DFT results

crystal & symmetry & theory & heat of formation [eV per atom] & observed \\
\hline
Al$_2$FeO$_4$ & I4$_1$/amd, tetragonal & DFT-r2SCAN & -2.7 & Al2FeO4 (Fd-3m): formation enthalpy = -1985 kJ/mol \\
In$_{32}$IrS$_{31}$ & Cm, monoclinic & DFT-r2SCAN & -0.6 & - \\